Calculated properties

Compound; Space group; System; Method; Remark; Result
Mg2Ga; P31c; Ga-site Ge (Ge_{Ga}) (9-fold site), 1 in 18; r²SCAN; doubtful: the cells may differ in a second way, such as a distortion that only some of them made, so their differences needn't come from the stated change; density of states within about 0.4 eV of the Fermi level 0.300 states/eV per atom
RuSbAs; P2_1/c; (010) facet, 16.1 Å film; r²SCAN; -; electron affinity 4.82 eV
Ga2Te5; I4/m; (101) surface, 15.4 Å film; N12-SX; -; electron affinity 3.89 eV
MnSn4Te5; I4; (110) surface, 13.8 Å film; HSE12s; not the ground state; calculated band gap 0.81 eV
Ga4BAs5; R3m; neutral As vacancy (site 3 of 5), 70-atom cell; HSE; -; "calculated widest gap near the Fermi level 0.481 eV; net spin moment of the cell 1 μB; largest spin moment on one atom 0.183 μB"
InGaSe3; C2/m; two-dimensional (2D) nanosheet, 2 layers; HSE06+D3(BJ); -; calculated smallest direct gap 1.746 eV
ordered GaP0.75As0.25; Pm; Ga-site Si (Si_{Ga}) (site 1 of 4), 1 in 16; r²SCAN; doubtful; substitution energy 1.12 eV
ordered PdIn0.75Al0.25; P4/mmm; (110) facet, 4.4 Å film; GGA-PBEsol; -; surface energy 1.09 J/m2
Mg2ScZn; F-43m; neutral Zn vacancy, 32-atom cell, from the pure elements; LDA; doubtful; formation energy 1.84 eV
stishovite (SiO2); -; Si-site Li (Li_{Si}), 1 in 8; GGA-PBEsol; doubtful: the moment doesn't fit the electron count, so bands are partly filled on this k-mesh; "net spin moment of the cell 1.932 μB; largest spin moment on one atom 0.233 μB"
NiBiTe; P3m1; -; r²SCAN+rVV10; -; "density of states within about 0.2 eV of the Fermi level 0.393 states/eV per atom; mean Fermi velocity 7.564 10⁵ m/s"
Li2InAlSe4; I-42m; neutral Li vacancy, 40-atom cell, from the pure elements; HSE; doubtful: it includes the strain energy of another functional's geometry; formation energy 3.72 eV
Mg3Ga; -; film with its surfaces parallel to the (111) planes, about 12 Å thick; HISS; -; work function 3.80 eV
Ti3NbRu3Co; Amm2; -; SOGGA; -; "density of states within about 0.4 eV of the Fermi level 0.646 states/eV per atom; spin polarisation near the Fermi level 17.24 %; largest spin moment on one atom 1.221 μB"
ScAuSnS2Se; Cmcm; -; HSE; -; volume 23.6 Å³/atom
Y2HfN3; P-3m1; (11-20) facet, 10.0 Å film; r²SCAN+SOC; -; density of states within about 0.2 eV of the Fermi level 0.374 states/eV per atom
BaSeS; Cmcm; two-dimensional (2D) nanosheet, 2 layers; rVV10; -; electron affinity 3.74 eV
FeIr2Pd; R-3m; (11-20) facet, 4.0 Å film; r²SCAN; -; "density of states within about 0.2 eV of the Fermi level 0.977 states/eV per atom; spin polarisation near the Fermi level 1.94 %; largest spin moment on one atom 3.111 μB"
HfPdAgAl; F-43m; -; GGA-PBEsol; -; density of states within about 0.4 eV of the Fermi level 0.402 states/eV per atom
NiPSe3; C2/m; two-dimensional (2D) nanosheet, 1 layer; rVV10; not the ground state; formation energy -0.02 eV/atom
In3Ga5P5As3; Pmm2; neutral In vacancy (next to 2 As and 2 P), 32-atom cell; r²SCAN; -; "mean outward shift of the defect site's first shell of neighbours -0.772 Å; largest shift of a host atom 2.526 Å"
Nb2VS6; Cm; -; vdW-DF2; -; "density of states within about 0.4 eV of the Fermi level 0.446 states/eV per atom; spin polarisation near the Fermi level -38.50 %; largest spin moment on one atom 1.290 μB"
BaSrPdGa; R3m; -; MACE-MPA-0 (machine-learned potential); -; "shear modulus (Hill average) 7.29 GPa; Young's modulus (Hill average) 18.97 GPa; elastic constant C11 37.42 GPa; elastic constant C12 19.56 GPa; elastic constant C13 6.12 GPa; elastic constant C33 19.17 GPa"
Rb2PdH6; Fm-3m; -; DSH; -; "calculated widest gap near the Fermi level 6.215 eV; calculated gap between filled and empty levels 6.215 eV"